Within r²SCAN+rVV10, the reaction P=O + H2O → P(OH)-OH of one molecule with one P=O bond in B/P co-doped amorphous silica (3 B and 2 P per 14 Si, Si28B6P4O75 supercell) (at one 1.45 Å bond picked for a low transition state, with the attacked P bonded to 4 O, and the double bond's O to 1 P, at the transition state) (remark: the glass is a bond-switching model; other bonds change too; the highest of 2 saddles; a higher saddle may lie on the way) is found to have a distance from the attacked P to the double bond's O of 1.58 Å, a distance from the attacked P to the molecule's O of 1.84 Å, a distance from the molecule's O to the transferred H of 2.09 Å and a distance from the double bond's O to the transferred H of 0.97 Å.
Within r²SCAN+rVV10, the reaction P=O + NH3 → P(NH2)-OH of one molecule with one P=O bond in P2O5-SiO2 glass with an atomic ratio Si:P of 8:1 (model composition Si32P4O74) (at one 1.45 Å bond picked for a low transition state, with the attacked P bonded to 4 O, and the double bond's O to 1 P, in the product) (remark: the glass is a bond-switching model) is found to have a distance from the attacked P to the double bond's O of 1.61 Å, a distance from the attacked P to the molecule's N of 1.73 Å, a distance from the molecule's N to the transferred H of 2.17 Å and a distance from the double bond's O to the transferred H of 0.97 Å.